{"formula": "AlSn", "sg": "P-6m2", "case": "uniaxial [0001] strain of -4.5%", "xc": "PET-OMAD-S (machine-learned potential)", "strain energy Es [meV atom⁻¹]": 17.27, "tension-positive uniaxial stress [GPa]": -5.207}